| Compound | Space group | Functional | Incompressibility [GPa] |
|---|---|---|---|
| Cr3B2 | P4/mbm | PBE | 300 |